Formula & Symmetry & Case & Functional & Remark & Result \\
\hline
monoclinic S3SeW2 & P2/m & ultrathin sheet, 1 ML & DFT-LDA & - & hole effective mass (harmonic mean over directions) 0.442 m₀ \\
Sn4S3Se5 & Pm & sheet, 1 layer & rev-vdW-DF2 & - & hole effective mass (harmonic mean over directions) 0.338 m₀ \\
rhombohedral S2Se4Sn3 & R3 & ultrathin sheet, 1 ML & r²SCAN & - & hole effective mass (harmonic mean over directions) 0.828 m₀ \\
monoclinic CdCl8MgNa4 & P2/m & - & GGA-PBEsol & - & hole effective mass (harmonic mean over directions) 1.528 m₀; G_VRH 12.48 GPa; aggregate Young's modulus Y (VRH) 32.66 GPa; highest phonon frequency at q = 0 for the cell used in the calculation 334.5 cm-1; E_mix (ref. Na2CdCl4 and Na2MgCl4, both Pbam) 1.195 meV atom⁻¹; ν_H 0.309 \\
monoclinic GeO4Si & C2 & - & PW91 & - & hole effective mass (harmonic mean over directions) 3.040 m₀ \\
monoclinic GeHfIn4O14Si2 & Cm & - & optB88-vdW & doubtful & hole effective mass (harmonic mean over directions) 6.329 m₀ \\
rhombohedral BaPbS2 & R-3m & - & GLLB-SC & doubtful & hole effective mass (harmonic mean over directions) 0.625 m₀ \\
rhombohedral GaIn2O6Sc & R3 & - & DFT-LDA & doubtful & hole effective mass (harmonic mean over directions) 1.951 m₀ \\
rhombohedral CdCl12GeHf2 & R-3m & - & DFT-LDA & doubtful & hole effective mass (harmonic mean over directions) 2.997 m₀ \\
rhombohedral CaPbTe2 & R-3m & - & GGA-PBE & - & hole effective mass (harmonic mean over directions) 0.253 m₀ \\
monoclinic AlGaO4Pb & Cc & - & DFT-LDA & doubtful & hole effective mass (harmonic mean over directions) 1.474 m₀ \\
rhombohedral AlGa2InO6 & R3 & - & revPBE & doubtful & hole effective mass (harmonic mean over directions) 1.504 m₀ \\
Gd4LuSc3O12 & P-1 & - & GGA-PBE & doubtful & hole effective mass (harmonic mean over directions) 1.135 m₀ \\
Ba3SnO5 & I4/mcm & - & r²SCAN & doubtful & hole effective mass (harmonic mean over directions) 1.248 m₀ \\
trigonal S3SeSn2 & P-3m1 & ultrathin sheet, 1 ML & r2SCAN+D3(BJ) & - & hole effective mass (harmonic mean over directions) 0.485 m₀ \\
orthorhombic InN2Sc & Pmmn & - & GGA-PBE & - & hole effective mass (harmonic mean over directions) 0.572 m₀ \\